We ran DD-PBE0 on HSE06 geometries on O-site N next to In-site Si in bixbyite In<sub>2</sub>O<sub>3</sub> (charge +1, spin 1/2, on the In site with 6 O at a mean 2.19 Å, about C1 symmetry, nucleus: In with 5 O at 2.13 to 2.40 Å and 1 N at 2.14 Å, 2.14 Å from the atom with the most spin) (remark: this charge is never the stable one) and found that its quadrupolar coupling constant C<sub>Q</sub> of ¹¹⁵In is -167 MHz and its Voronoi atomic spin population ρ is -0.004 electrons. When a N interstitial in monoclinic InGaZnO<sub>4</sub> (space group P2/m) (Ga and Zn ordered in rows, charge +1, spin 1, about Cs symmetry, nucleus: In with 6 O at 2.10 to 2.31 Å, 2.95 Å from the atom with the most spin) is calculated with r2SCAN on HSE06 geometries (remark: this charge is never the stable one), the quadrupolar coupling constant C<sub>Q</sub> of ¹¹⁵In is 196 MHz and the Voronoi atomic spin population ρ is 0.008 electrons. We ran PBEsol on HSE06 geometries on Zn-site In next to a Zn vacancy in B4 ZnO (charge +1, spin 1, about Cs symmetry, nucleus: In with 4 O at 1.99 to 2.14 Å, part of the defect, 4.57 Å from the atom with the most spin) (remark: the sign means little, as η is near 1) and found that its quadrupolar coupling constant C<sub>Q</sub> of ¹¹⁵In is 213 MHz.